Computed values

the gas-phase reaction TaF(OH)4 → Ta(OH)4 + F; a collision-limit estimate on ωB97M-V//PBE0-D3(BJ) (remark: not checked against measurements); upper bound on log10(k∞/s⁻¹) at 200 °C: -47.5; upper bound on log10(k∞/s⁻¹) at 300 °C: -36.0; upper bound on log10(k∞/s⁻¹) at 400 °C: -28.0
gas-phase reaction Te(NMe2) → Te + NMe2; a collision-limit estimate on PBE0-D3(BJ) (remark: not checked against measurements; spin-orbit coupling is treated only roughly); upper bound on log10(k∞/s⁻¹) at 200 °C: -4.0; upper bound on log10(k∞/s⁻¹) at 300 °C: -0.4; upper bound on log10(k∞/s⁻¹) at 400 °C: 2.1
gas-phase reaction AsCl2(NEt2) → AsCl2 + NEt2; a collision-limit estimate on r2SCAN-D4//PBE0-D3(BJ) (remark: not checked against measurements); upper bound on log10(k∞/s⁻¹) at 200 °C: -4.9; upper bound on log10(k∞/s⁻¹) at 300 °C: -0.6; upper bound on log10(k∞/s⁻¹) at 400 °C: 2.4
gas-phase reaction CrBr3 → CrBr2 + Br; a collision-limit estimate on PBE0-D3(BJ) (remark: not checked against measurements); upper bound on log10(k∞/s⁻¹) at 200 °C: -8.1; upper bound on log10(k∞/s⁻¹) at 300 °C: -3.7; upper bound on log10(k∞/s⁻¹) at 400 °C: -0.7
gas-phase reaction TiCl4(PMe3) → TiCl4 + PMe3; a collision-limit estimate on ωB97M(2)//PBE0-D3(BJ) (remark: not checked against measurements); upper bound on log10(k∞/s⁻¹) at 200 °C: 9.5; upper bound on log10(k∞/s⁻¹) at 300 °C: 11.0; upper bound on log10(k∞/s⁻¹) at 400 °C: 12.1
gas-phase reaction GeMe3Cl → GeMe2Cl + Me; a collision-limit estimate on PBE0-D3(BJ) (remark: not checked against measurements); upper bound on log10(k∞/s⁻¹) at 200 °C: -17.1; upper bound on log10(k∞/s⁻¹) at 300 °C: -10.8; upper bound on log10(k∞/s⁻¹) at 400 °C: -6.4
gas-phase reaction WF5(OtBu) → WF5 + OtBu; a collision-limit estimate on CCSD(T)//PBE0-D3(BJ) (remark: not checked against measurements); upper bound on log10(k∞/s⁻¹) at 200 °C: -25.5; upper bound on log10(k∞/s⁻¹) at 300 °C: -17.5; upper bound on log10(k∞/s⁻¹) at 400 °C: -12.0
the gas-phase reaction W(NH2)6 → W(NH2)5 + NH2; a collision-limit estimate on r2SCAN-D4//PBE0-D3(BJ) (remark: not checked against measurements); upper bound on log10(k∞/s⁻¹) at 200 °C: -4.5; upper bound on log10(k∞/s⁻¹) at 300 °C: -0.2; upper bound on log10(k∞/s⁻¹) at 400 °C: 2.8
gas-phase reaction Rh(dmap)3 → Rh(dmap)2 + dmap, dmap: 1-dimethylamino-2-propoxo; a collision-limit estimate on ωB97M(2)//PBE0-D3(BJ) (remark: not checked against measurements); upper bound on log10(k∞/s⁻¹) at 200 °C: -1.3; upper bound on log10(k∞/s⁻¹) at 300 °C: 2.9; upper bound on log10(k∞/s⁻¹) at 400 °C: 5.8
the gas-phase reaction TiEt(OMe)3 → Ti(OMe)3 + Et; a collision-limit estimate on ωB97M(2)//PBE0-D3(BJ) (remark: not checked against measurements); upper bound on log10(k∞/s⁻¹) at 200 °C: -3.6; upper bound on log10(k∞/s⁻¹) at 300 °C: 0.7; upper bound on log10(k∞/s⁻¹) at 400 °C: 3.8
gas-phase reaction MnI3 → MnI2 + I; a collision-limit estimate on r2SCAN-D4//PBE0-D3(BJ) (remark: not checked against measurements); upper bound on log10(k∞/s⁻¹) at 200 °C: 3.6; upper bound on log10(k∞/s⁻¹) at 300 °C: 5.6; upper bound on log10(k∞/s⁻¹) at 400 °C: 7.0
the gas-phase reaction Si(iPr)(NMe2)3 → Si(NMe2)3 + iPr; a collision-limit estimate on ωB97M(2)//PBE0-D3(BJ) (remark: not checked against measurements); upper bound on log10(k∞/s⁻¹) at 200 °C: -18.3; upper bound on log10(k∞/s⁻¹) at 300 °C: -11.4; upper bound on log10(k∞/s⁻¹) at 400 °C: -6.6
the gas-phase reaction SiMe3(SiMe3) → SiMe3 + SiMe3; a collision-limit estimate on CCSD(T)//PBE0-D3(BJ) (remark: not checked against measurements); upper bound on log10(k∞/s⁻¹) at 200 °C: -17.1; upper bound on log10(k∞/s⁻¹) at 300 °C: -10.8; upper bound on log10(k∞/s⁻¹) at 400 °C: -6.3
gas-phase reaction VBr3 → VBr2 + Br; a collision-limit estimate on r2SCAN-D4//PBE0-D3(BJ) (remark: not checked against measurements; the program warned about an electronic state); upper bound on log10(k∞/s⁻¹) at 200 °C: -17.7; upper bound on log10(k∞/s⁻¹) at 300 °C: -11.8; upper bound on log10(k∞/s⁻¹) at 400 °C: -7.7
the gas-phase reaction SbH2(iPr) → SbH2 + iPr; a collision-limit estimate on ωB97M(2)//PBE0-D3(BJ) (remark: not checked against measurements); upper bound on log10(k∞/s⁻¹) at 200 °C: -5.5; upper bound on log10(k∞/s⁻¹) at 300 °C: -1.3; upper bound on log10(k∞/s⁻¹) at 400 °C: 1.6
gas-phase reaction Te(tBu)2 → Te(tBu) + tBu; a collision-limit estimate on PBE0-D3(BJ) (remark: not checked against measurements; spin-orbit coupling is treated only roughly); upper bound on log10(k∞/s⁻¹) at 200 °C: 0.5; upper bound on log10(k∞/s⁻¹) at 300 °C: 4.0; upper bound on log10(k∞/s⁻¹) at 400 °C: 6.4
gas-phase reaction TaCl2(NMe2)3 → TaCl2(NMe2)2 + NMe2; a collision-limit estimate on CCSD(T)//PBE0-D3(BJ) (remark: not checked against measurements); upper bound on log10(k∞/s⁻¹) at 200 °C: -13.0; upper bound on log10(k∞/s⁻¹) at 300 °C: -7.4; upper bound on log10(k∞/s⁻¹) at 400 °C: -3.5
gas-phase reaction SiMeF3 → SiF3 + Me; a collision-limit estimate on r2SCAN-D4//PBE0-D3(BJ) (remark: not checked against measurements); upper bound on log10(k∞/s⁻¹) at 200 °C: -25.4; upper bound on log10(k∞/s⁻¹) at 300 °C: -17.7; upper bound on log10(k∞/s⁻¹) at 400 °C: -12.4
the gas-phase reaction Hf(OMe)3(OiPr) → Hf(OMe)2(OiPr) + OMe; a collision-limit estimate on PBE0-D3(BJ) (remark: not checked against measurements); upper bound on log10(k∞/s⁻¹) at 200 °C: -31.1; upper bound on log10(k∞/s⁻¹) at 300 °C: -22.1; upper bound on log10(k∞/s⁻¹) at 400 °C: -15.8
gas-phase reaction Cu(acac)(CO) → Cu(acac) + CO, acac: acetylacetonato; a collision-limit estimate on r2SCAN-D4//PBE0-D3(BJ) (remark: not checked against measurements); upper bound on log10(k∞/s⁻¹) at 200 °C: -4.6; upper bound on log10(k∞/s⁻¹) at 300 °C: -0.7; upper bound on log10(k∞/s⁻¹) at 400 °C: 2.0
gas-phase reaction ZnMe(CF3) → Zn(CF3) + Me; a collision-limit estimate on CCSD(T)//PBE0-D3(BJ) (remark: not checked against measurements); upper bound on log10(k∞/s⁻¹) at 200 °C: -17.7; upper bound on log10(k∞/s⁻¹) at 300 °C: -11.5; upper bound on log10(k∞/s⁻¹) at 400 °C: -7.1
the gas-phase reaction PdCl2(PMe3)2 → PdCl2(PMe3) + PMe3; a collision-limit estimate on CCSD(T)//PBE0-D3(BJ) (remark: not checked against measurements); upper bound on log10(k∞/s⁻¹) at 200 °C: -0.1; upper bound on log10(k∞/s⁻¹) at 300 °C: 3.3; upper bound on log10(k∞/s⁻¹) at 400 °C: 5.6
gas-phase reaction SiCl2(NMe3) → SiCl2 + NMe3; a collision-limit estimate on CCSD(T)//PBE0-D3(BJ) (remark: not checked against measurements); upper bound on log10(k∞/s⁻¹) at 200 °C: 5.8; upper bound on log10(k∞/s⁻¹) at 300 °C: 8.0; upper bound on log10(k∞/s⁻¹) at 400 °C: 9.5
the gas-phase reaction SbH2(NHtBu) → SbH2 + NHtBu; a collision-limit estimate on r2SCAN-D4//PBE0-D3(BJ) (remark: not checked against measurements); upper bound on log10(k∞/s⁻¹) at 200 °C: -4.2; upper bound on log10(k∞/s⁻¹) at 300 °C: -0.2; upper bound on log10(k∞/s⁻¹) at 400 °C: 2.6